First-principles data

## BaMgAu2Ga2 in P-3m1
r2SCAN results
absorption cross section per unit volume of a small sphere in water from 400 to 700 nm: 18 μm²/μm³
absorption cross section per unit volume of a small sphere in water from 700 to 1350 nm: 4.6 μm²/μm³

## orthorhombic Ca₆CuZn₂ in Immm, orthorhombic
r2SCAN results
saturation magnetisation μ_0M_s: 0.012 T
spin polarisation at the Fermi level: 5 %